First-principles data

GGA-PBEsol predicts that a (100)-cut slab of cobalt diselenide (approx. thickness 9 Å, S instead of the outermost Se) has a work function of 5.3 eV. GAM gives Sb substituting for Pb (site 3 of 4) in Pb4SnSe2Te3 (Fmm2) (1 in 12) (remark: doubtful) a ΔE_sub of 1.5 eV.